Calculated properties

Task: estimate the PBEsol result for Mn2ZrWO8 [Cmmm] (remark: not the ground state).
Answer: bulk modulus 148 GPa

Task: estimate the PBEsol result for Ti2NbRu6Al3 [P-3m1].
Answer: bulk modulus 235 GPa

Q: What does PET-OMat-S (machine-learned potential) give for HfTi6Sn4 [No. 166]?
A: The bulk modulus is 108 GPa.

Task: estimate the GAM result for InGa3P3Sb [No. 6].
Answer: bulk modulus 57 GPa

Q: What does MACE-MPA-0 (machine-learned potential) give for PdNi5Te4Se4 [Imm2]?
A: The bulk modulus is 82 GPa.

Q: What does r2SCAN give for Cu3Au5In [No. 44]?
A: The bulk modulus is 138 GPa.

Q: What does MEAM (force field) give for FeCo5Ni12 [Cmmm]?
A: The bulk modulus is 199 GPa.

Q: What does HSE06 give for Y3MoC3 [No. 63]?
A: The bulk modulus is 122 GPa.

Task: estimate the EAM (force field) result for Ta4Cu3 [No. 191].
Answer: bulk modulus 123 GPa

Task: estimate the SevenNet-l3i5 (machine-learned potential) result for PtSbAs [No. 198].
Answer: bulk modulus 112 GPa

Q: What does PBEsol give for PdAgF4 [No. 14]?
A: The bulk modulus is 70 GPa.

Q: What does PET-OMAD-S (machine-learned potential) give for Ba4Mg4Ag4AlGa3 [No. 160]?
A: The bulk modulus is 33 GPa.

Q: What does PET-OMat-S (machine-learned potential) give for Sc7SnGeTe2 [No. 8]?
A: The bulk modulus is 69 GPa.

Task: estimate the SevenNet-l3i5 (machine-learned potential) result for La4NiPt5Mn2Si8 [No. 42].
Answer: bulk modulus 119 GPa

Task: estimate the PBEsol result for FePt4Pd4 [No. 139].
Answer: bulk modulus 237 GPa

Q: What does PBEsol give for YSc2In2N5 [No. 139]?
A: The bulk modulus is 183 GPa.

Q: What does Stillinger-Weber (force field) give for ordered ZnS0.8Te0.2 [No. 82]?
A: The bulk modulus is 78 GPa.

Task: estimate the PET-MAD-S 1.6+D3(BJ) (machine-learned potential) result for In5Ga3Te2Se4S2 [No. 6].
Answer: bulk modulus 29 GPa

Q: What does SevenNet-0 (machine-learned potential) give for PdPtNi2Si4 [No. 6]?
A: The bulk modulus is 160 GPa.

Q: What does PBEsol give for Ti2Ru3Ni2Al3 [No. 12]?
A: The bulk modulus is 205 GPa.

Task: estimate the HSE12s result for La2Ag3CuAl4 [No. 115].
Answer: bulk modulus 77 GPa

Measurements on BiVO4 (C2/c) find a bulk modulus of 150 GPa.
Q: What does PET-OMat-S+D3(BJ) (machine-learned potential) give for zircon-type BiVO4?
A: The bulk modulus is 122 GPa.

Q: What does PET-OMat-S+D3(BJ) (machine-learned potential) give for vacancy-ordered double perovskite Rb2TiCl6?
A: The bulk modulus is 15 GPa.

Task: estimate the PBEsol result for TaNiSi [No. 166].
Answer: bulk modulus 188 GPa